Simulation summary

At the DFT (r2SCAN) level, ScInAl2N4 (space group C2/m) (at 2 GPa) shows a lattice parameter a of 10.19 Å, a cell parameter along the b axis of 3.054 Å, a c of 5.245 Å, a ρ of 5.571 g/cm³, an average distance from each atom to its closest neighbor of 2.104 Å and a shortest N–X distance (X in the first shell) of 2.057 Å.

At the DFT (LDA) level, lithium gold molybdenum oxide (LiAuMoO4) (space group I-4, No. 82) (remark: doubtful: it relaxed to a cell whose proportions differ from the given one's by over 8%) shows a m_e* of 0.76 m0.

At the HSE03 level, Sn5S2Se2Te (space group R3m, No. 160) (+2.4% biaxial (10-10) strain at constant perpendicular cell length) (remark: doubtful: the cells may differ in a second way, such as a distortion that only some of them made, so their differences needn't come from the stated change) shows a calculated smallest valence-to-conduction band gap at the same k-point of 0.402 eV and a strain energy of 7.498 meV/atom.

According to r2SCANh, cesium rubidium sodium antimonide (CsRb2Na3Sb2) (space group R-3m, No. 166) has a calculated electronic band gap of 1.1 eV.

At the hybrid DFT (HSE06) level, MgP2O6 (space group P-31m) (on the lattice of MgAs2O6) shows a calculated smallest valence-to-conduction band gap at the same k-point of 5.813 eV.

At the DFT (r2SCAN) level, B5P2As2Sb (space group R3m, No. 160) shows a lowest optical-branch frequency at the BZ center (negative for an imaginary mode) of 89.41 cm^-1.

According to r2SCAN+rVV10, copper cobalt germanide (Cu3Co4Ge2) (space group P-3m1, No. 164) has an electronic density of states near the Fermi level (within about 0.2 eV) of 0.635 states/eV per atom, a spin polarization near the Fermi level of -33.33 % and a largest local magnetic moment (spin contribution) of 1.534 μ_B.

According to DFT (r2SCAN), BaS2 (space group Immm) (+2.4% biaxial strain in the (010) plane) has a lowest optical-branch frequency at the BZ center (negative for an imaginary mode) of 98.30 cm^-1.

At the BEEF-vdW level, InB3N3As (space group R3m, No. 160) shows an E_form of 0.1 eV/atom.

According to BEEF-vdW, V2Co (space group I4/mcm) has a C33 of 356.9 GPa, a C44 of 67.30 GPa, a VRH Poisson's ratio of 0.358, a longitudinal wave speed c_L in a polycrystal of 6.415 km/s, a shear sound speed (polycrystalline) of 3.013 km/s and an elastic Debye temperature θ_D of 432.8 K.

According to HSE12s+SOC, SrYAl4 (space group F-43m) (-1% biaxial strain in the (110) plane) has a calculated electronic band gap of 0.0 eV.

According to DFT (PBEsol), Ga2Al2PAs3 (space group Fmm2, No. 42) (biaxial ε_∥ = -1.5%, (001) plane) (remark: without LO-TO splitting) has a highest optical phonon frequency at Γ of 418 cm^-1.